Calculated properties

harmonic transition-state theory on rev-vdW-DF2 run on CH₃C(ads) → CH₂C(ads) + H(ads) on Si-terminated NiSi₂(111) (remark: this method missed its lab check on barriers) finished: decadic logarithm of the forward rate coefficient in s⁻¹ at 200 °C = 4.0, decadic logarithm of the forward rate coefficient in s⁻¹ at 300 °C = 5.6, decadic logarithm of the forward rate coefficient in s⁻¹ at 400 °C = 6.7, log10(k_rev/s⁻¹) at 300 °C, per site at unit coverages = 5.0
harmonic transition-state theory on r²SCAN+rVV10//rev-vdW-DF2 run on loss of chlorine to the surface, cyclo[CH(SiCl)CHCHCHCH]* → cyclo[CH(Si)CHCHCHCH]* + Cl*, on Ru/Si-terminated CsCl-type RuSi(110) (remark: the same calculation in rev-vdW-DF2 missed its lab check on barriers) finished: decadic logarithm of the forward rate coefficient in s⁻¹ at 200 °C = -0.7, decadic logarithm of the forward rate coefficient in s⁻¹ at 300 °C = 1.6, decadic logarithm of the forward rate coefficient in s⁻¹ at 400 °C = 3.2, log10(k_rev/s⁻¹) at 300 °C, per site at unit coverages = 9.4
harmonic transition-state theory on r²SCAN+rVV10//rev-vdW-DF2 run on elementary step SiHCH₂CHCH₂* + * → CH₂CHCH₂* + SiH* on Si-terminated CoSi₂(111) (remark: the same calculation in rev-vdW-DF2 missed its lab check on barriers) finished: decadic logarithm of the forward rate coefficient in s⁻¹ at 200 °C = 4.5, decadic logarithm of the forward rate coefficient in s⁻¹ at 300 °C = 6.2, decadic logarithm of the forward rate coefficient in s⁻¹ at 400 °C = 7.4, log10(k_rev/s⁻¹) at 300 °C, per site at unit coverages = 3.3
harmonic transition-state theory on r²SCAN+rVV10//rev-vdW-DF2 run on BF(ads) → B(ads) + F(ads) on Mo(110) with 23.2 B atoms per nm² preadsorbed, lateral cell area: 1.12 nm² (remark: the same calculation in rev-vdW-DF2 missed its lab check on clean surfaces' barriers; the barrier may be too high, as the path starts above the reactants' lowest state) finished: decadic logarithm of the forward rate coefficient in s⁻¹ at 200 °C = -4.0, decadic logarithm of the forward rate coefficient in s⁻¹ at 300 °C = -1.1, decadic logarithm of the forward rate coefficient in s⁻¹ at 400 °C = 0.9, log10(k_rev/s⁻¹) at 300 °C, per site at unit coverages = -1.9